[r2SCAN] Au5In (R32, #155): unit-cell parameter a = 5.031 Å, lattice constant c = 14.91 Å
[r2SCAN+D3(BJ)] AsSBr (P21/m, #11), germanium incorporated on the arsenic sublattice (Ge_As), 1/8 substitution: unit-cell parameter a = 6.246 Å, unit-cell edge length b = 3.708 Å, lattice constant c = 6.583 Å, ⟨d⟩ from the doped site to its 6 NNs = 2.639 Å, relative variation of the volume per atom = -0.454 %
[PBEsol] Mg4Cr4Fe8B15C (Fmm2): unit-cell parameter a = 5.802 Å, unit-cell edge length b = 11.44 Å, lattice constant c = 17.07 Å
[PBEsol] In7P2As2Sb3 (P1, #1), selenium incorporated on the antimony sublattice (Se_Sb) (site 1 of 3), 1/6 substitution: unit-cell parameter a = 4.395 Å, unit-cell edge length b = 9.774 Å, lattice constant c = 10.75 Å, ⟨d⟩ from the doped site to its 4 NNs = 2.758 Å, relative variation of the volume per atom = -0.331 %
[r2SCAN+D3(BJ)] TaW3SSe7 (Cm): unit-cell parameter a = 26.43 Å, unit-cell edge length b = 3.318 Å, lattice constant c = 5.756 Å
[r2SCAN] ZrTi3C3N (R3m, #160): unit-cell parameter a = 3.127 Å, lattice constant c = 30.40 Å
[r2SCAN] Ba2Pd6BSb (C2/m, #12): unit-cell parameter a = 10.55 Å, unit-cell edge length b = 6.089 Å, lattice constant c = 7.323 Å
[PBEsol] CoCr2Te4, film with its surfaces parallel to the (001) planes, thickness ≈ 12 Å, indices referred to the ordered cell: unit-cell parameter a = 3.942 Å, unit-cell edge length b = 13.03 Å, mean nearest-neighbour distance = 2.583 Å, thickness excluding van der Waals radii = 10.83 Å
[PBEsol] CaLa2O2, film with its surfaces parallel to the (101) planes, thickness ≈ 12 Å, indices referred to the ordered cell: unit-cell parameter a = 4.098 Å, unit-cell edge length b = 18.25 Å, mean nearest-neighbour distance = 2.585 Å, thickness excluding van der Waals radii = 10.28 Å
[r2SCAN] Mn2Sn3O8 (C2/m), N substituting for O (next to 3 Sn), 1 in 16: unit-cell parameter a = 10.17 Å, unit-cell edge length b = 6.153 Å, lattice constant c = 5.413 Å, ⟨d⟩ from the doped site to its 3 NNs = 2.060 Å, relative variation of the volume per atom = -1.013 %
[HSE06] ScBi3S6 (R-3, #148): unit-cell parameter a = 11.92 Å, lattice constant c = 12.93 Å
[r2SCAN] B3 BeTe, silicon incorporated on the beryllium sublattice (Si_Be), 1/27 substitution: unit-cell parameter a = 5.693 Å, ⟨d⟩ from the doped site to its 4 NNs = 2.737 Å, relative variation of the volume per atom = 1.853 %
[PBEsol] SrNi4O8 (R-3m, #166), sulfur incorporated on the nickel sublattice (S_Ni) (site 1 of 2), 1/8 substitution: unit-cell parameter a = 5.651 Å, lattice constant c = 17.10 Å, ⟨d⟩ from the doped site to its 6 NNs = 1.698 Å, relative variation of the volume per atom = -2.693 %
[r2SCAN] Sc8Bi3AsTe4 (R-3m), P substituting for Te (site 1 of 2), 1 in 8: unit-cell parameter a = 8.294 Å, lattice constant c = 20.24 Å, ⟨d⟩ from the doped site to its 6 NNs = 2.758 Å, relative variation of the volume per atom = -1.645 %
[r2SCAN] Cu2GeS3 (Imm2, #44), gold incorporated on the germanium sublattice (Au_Ge), 1/5 substitution: unit-cell parameter a = 3.733 Å, unit-cell edge length b = 11.11 Å, lattice constant c = 5.325 Å, ⟨d⟩ from the doped site to its 4 NNs = 2.441 Å, relative variation of the volume per atom = 0.525 %
[HSE06] Rb2ZrF6 (P-3m1, #164), oxygen incorporated on the fluorine sublattice (O_F), 1/18 substitution: unit-cell parameter a = 6.239 Å, lattice constant c = 4.896 Å, ⟨d_NN⟩ at the dopant site = 2.103 Å, relative variation of the volume per atom = 1.035 %
[r2SCAN] ordered Mg0.25Zn0.75Rh (R-3m, #166): unit-cell parameter a = 4.255 Å, lattice constant c = 20.83 Å, mass density = 9.640 g/cc, mean nearest-neighbour distance = 2.577 Å, minimum distance between any two atoms = 2.556 Å
[r2SCAN] Y2MnSnO6 (R3, #146): unit-cell parameter a = 5.586 Å, lattice constant c = 14.51 Å
[r2SCAN] MgPd2Zn (I4/mmm): unit-cell parameter a = 4.158 Å, lattice constant c = 6.790 Å
[PBEsol] WFeIr6 (P4/mmm, #123): unit-cell parameter a = 5.401 Å, lattice constant c = 3.820 Å
[HSE06+D3] GaAl2Se3 (C2/m, #12) (remark: doubtful: the cell may not be fully relaxed): unit-cell parameter a = 16.91 Å, unit-cell edge length b = 3.735 Å, lattice constant c = 9.853 Å, mass density = 3.991 g/cc, β (conventional cell) = 105.3 °
[HSE06] Cs3ReO4 (Imm2), Ru substituting for Re, 1 in 4: unit-cell parameter a = 6.639 Å, unit-cell edge length b = 9.454 Å, lattice constant c = 6.538 Å, ⟨d⟩ from the doped site to its 4 NNs = 1.815 Å, relative variation of the volume per atom = 0.588 %
[PBEsol] PuIr2 (Fd-3m, #227), scandium incorporated on the plutonium sublattice (Sc_Pu), 1/8 substitution: unit-cell parameter a = 7.460 Å, ⟨d⟩ from the doped site to its 16 NNs = 3.116 Å, relative variation of the volume per atom = -0.710 %
[r2SCAN] BaSc2ZrO6 (Pmn21, #31): unit-cell parameter a = 7.959 Å, unit-cell edge length b = 5.817 Å, lattice constant c = 5.588 Å